DFT results

At the TASK level, interstitial O near the interface of Al2O3 on cation-terminated In0.5Ga0.5As(001) (0.8 Å into the In0.5Ga0.5As from interface 2, the lower cation-terminated (001) face of In0.5Ga0.5As against Al2O3, bonded to 1 As + 1 In at charge 0, bonded to 1 Ga + 2 In at charge -2) (remark: one site in one model; shallow levels aren't counted) shows a stable charge with the Fermi level at the VBM of In0.5Ga0.5As of 0.00 e and a stable charge with the Fermi level at the CBM of In0.5Ga0.5As of -2 e.